First-principles data

When a sheet of Hf3Se5S (P31m) (2 layers) is calculated with r²SCAN+D3(BJ), the mean distance to the nearest neighbour is 2.605 Å, the height between the outermost atoms is 9.329 Å and the mean spacing of the layers is 6.197 Å.